| crystal | symmetry | method | result |
|---|---|---|---|
| GaSn₂Bi | I4̄2d, tetragonal | SevenNet-l3i5 (machine-learned potential) | shear modulus (Hill average) 6.30 GPa; Young's modulus (Hill average) 17.58 GPa; elastic constant C11 36.01 GPa; elastic constant C12 23.53 GPa; elastic constant C13 24.82 GPa; elastic constant C33 36.05 GPa |
| Sc₈Cd₃Ag | C2/m, monoclinic | MACE-MPA-0 (machine-learned potential) | shear modulus (Hill average) 27.20 GPa; Young's modulus (Hill average) 69.49 GPa; highest zone-centre vibration of the computed cell 185.4 cm⁻¹; energy of mixing from Sc2Cd and Sc2Ag in the I4/mmm structure 7.223 meV/atom; Poisson's ratio (Hill average) 0.277; longitudinal speed of sound in a polycrystal 4.288 km/s |
| CdZn₄SeTe₄ | R3m, rhombohedral | Stillinger-Weber (force field) | shear modulus (Hill average) 21.92 GPa; Young's modulus (Hill average) 57.88 GPa; elastic constant C11 81.48 GPa; elastic constant C12 38.58 GPa; elastic constant C13 37.58 GPa; elastic constant C33 92.55 GPa |
| wolframite-type GaTaO₄ | - | DFT (PBEsol) | shear modulus (Hill average) 89.15 GPa; Young's modulus (Hill average) 234.6 GPa; Poisson's ratio (Hill average) 0.316 |